Computed values

| Crystal | Symmetry | Case | Theory | Remark | Result | experimental value |
|---|---|---|---|---|---|---|
| intermetallic YNiGa$_{5}$ | P4/mmm, No. 123 | - | DFT (r2SCAN) | - | cell volume per atom 17.2 Å^3/atom | - |
| BSe | R-3m, No. 166 | - | r²SCAN+D4 | - | cell volume per atom 16.3 Å^3/atom | - |
| niobium chromium carbide (Nb$_{2}$Cr$_{2}$C$_{3}$) | R-3m, No. 166 | (10-17) surface | DFT (r2SCAN) | on (10−17), O next to Cr, H to C and Cr | DFT-r2SCAN reaction barrier for H$_{2}$O dissociation from the adsorbed molecular precursor 0.52 eV; r2SCAN TS energy for H$_{2}$O dissociation relative to the gas-phase molecule and clean surface -0.17 eV | - |
| β-AlNaO$_{2}$ | - | - | DD-r²SCANH | - | energy by which the lowest direct gap exceeds the band gap with the DD-r2SCANH functional 0.06 eV | - |
| strontium gallium oxide (Sr$_{3}$Ga$_{2}$O$_{6}$) | R3, No. 146 | - | hybrid DFT (HSE06) | - | computed E$_{g}$^dir 4.53 eV; computed electronic band gap E$_{g}$ with SOC included 4.52 eV | - |
| tantalum germanide (TaGe) | P2$_{1}$3, No. 198 | (110) surface | DFT (r2SCAN) | - | workfunction 4.69 eV | - |
| terbium zirconium oxide (Tb$_{2}$Zr$_{2}$O$_{7}$) | Fd-3m, No. 227 | - | hybrid DFT (HSE06) | 4f moments left out | magnetization M 0.00 μ_B/atom | - |
| CsAlSe2 | C2/c | - | the study of doping limits (r²SCAN+rVV10, against HSE06's band edges) | - | p-type pinning energy relative to the VBM -0.58 eV; n-type doping limit below the CBM 0.23 eV | - |
| barium selenide (BaSe$_{3}$) | P-42$_{1}$m, No. 113 | (101) surface | r²SCAN+rVV10 | about 0.8 eV more on a face of like energy | semilocal EA 3.54 eV; semi-local DFT ionization potential (IP) 4.86 eV | - |
| barium arsenide (BaAs$_{2}$) | Pc, No. 7 | - | HSE06 with spin-orbit coupling where it matters, averaged at 300 K, over all directions | - | avg. m$_{h}$* at the HSE06 level 1.55 m_e | - |
| YCd3 | Cmcm | - | DFT-PBEsol | - | mass per unit volume 7.87 g/cc; signed distance to the hull of all other phases (positive above) -22 meV atom⁻¹; DOS at E$_{F}$ 0.49 per eV per atom | - |
| GaCdSbTe | I2$_{1}$2$_{1}$2$_{1}$, No. 24 | - | derived from HSE06, and from the study of doping limits (r²SCAN+rVV10, against HSE06's band edges) | - | width of the Fermi-level window between the doping limits 0.87 eV | - |
| FeP4 | C2221 | - | r²SCAN+rVV10 | - | mass per unit volume 4.27 g/cc; signed distance to the hull of all other phases (positive above) 23 meV atom⁻¹; cohesive energy E$_{c}$ 4.18 eV/atom | density = 4.22 g/cm³ (orthorhombic high-pressure (p), 298 K, X-ray density) |
| Co4MnS8 | C2/m | - | DFT (r2SCAN) | - | cell volume per atom 15.6 Å^3/atom | - |
| hafnium tantalum nitride (HfTaN) | P4/nmm, No. 129 | (001) surface | DFT (r2SCAN) | - | surface energy per unit area 1.89 J m-2 | - |
| CdBiSe$_{2}$Br | Pnma, No. 62 | - | r²SCAN+rVV10 | - | bulk modulus B$_{0}$ 41 GPa | - |
| ScCrC2 | P63/mmc | (20-21) surface | DFT (r2SCAN) | - | surface energy per unit area 2.19 J m-2 | - |
| CePt2Be2N | I4/mmm | - | DFT-PBEsol | - | bulk modulus B$_{0}$ 168 GPa | - |
| zirconium silicide (Zr$_{5}$Si$_{4}$) | Pnma, No. 62 | (021) surface | DFT (r2SCAN) | - | workfunction 3.82 eV | - |
| MgZn2S3 | Cc | neutral Zn vacancy | DFT (r2SCAN) | - | change in net magnetic moment per vacancy 0.00 μ_B | - |
| Cu8CoV7O32 | Fmm2 | - | r²SCAN+U+rVV10 | - | rigidity modulus 41 GPa; Young's modulus of elasticity 109 GPa | - |
| barium erbium copper sulfide (BaErCuS$_{3}$) | Cmcm, No. 63 | - | DD-r²SCANH | 4f levels left out | energy by which the lowest direct gap exceeds the band gap with the DD-r2SCANH functional 0.23 eV | - |
| scandium gallium oxide (Sc$_{3}$GaO$_{6}$) | R-3, No. 148 | neutral oxygen-site vacancy (VO) | DFT (r2SCAN) | - | change in net magnetic moment per vacancy 0.00 μ_B | - |
| yttrium germanide (Y$_{3}$Ge$_{4}$) | Cmcm, No. 63 | - | DFT (r2SCAN) | - | enthalpy of formation -0.87 eV/atom | - |
| sodium lanthanum selenide (NaLaSe$_{2}$) | R-3m, No. 166 | - | hybrid DFT (HSE06) | - | computed E$_{g}$^dir 3.45 eV; computed electronic band gap E$_{g}$ with SOC included 2.77 eV | - |
| vanadium nitride (V$_{16}$N) | P4/mmm, No. 123 | no spin | DFT (r2SCAN) | - | mass per unit volume 6.28 g/cc; cohesive energy E$_{c}$ 4.84 eV/atom; DOS at E$_{F}$ 1.348 per eV per atom | - |
| HfV2O6 | Pbcn | (110) surface, on: cation | r²SCAN+U | - | CO adsorption energy (ΔE$_{ads}$) at a cationic metal or metalloid center -0.71 eV; H$_{2}$O adsorption energy (ΔE$_{ads}$) at a cationic metal or metalloid center -1.31 eV; adsorption energy difference (CO minus H$_{2}$O) at a metal or metalloid cation site 0.60 eV | - |
| Hg16ZnBe15Te32 | I-4 | - | HSEsol | - | computed electronic band gap E$_{g}$ with SOC included 1.57 eV; mass per unit volume 7.11 g/cc; signed distance to the hull of all other phases (positive above) 16 meV atom⁻¹ | - |
| intermetallic K$_{2}$InBi | Pbcm, No. 57 | (110) surface | r²SCAN+rVV10 | - | workfunction 2.36 eV | - |
| UTaC2 | R-3m | - | r²SCAN+rVV10 | - | mass per unit volume 14.33 g/cc; signed distance to the hull of all other phases (positive above) -79 meV atom⁻¹; cohesive energy E$_{c}$ 8.06 eV/atom; DOS at E$_{F}$ 0.67 per eV per atom | - |
| calcium niobium oxide (CaNb$_{2}$O$_{4}$) | Pbcm, No. 57 | - | DFT (r2SCAN) | - | mass per unit volume 5.48 g/cc; cohesive energy E$_{c}$ 6.69 eV/atom | - |
| neodymium scandium oxide (NdScO$_{3}$) | Pnma, No. 62 | - | r²SCAN+rVV10 | - | rigidity modulus 90 GPa; Young's modulus of elasticity 231 GPa | - |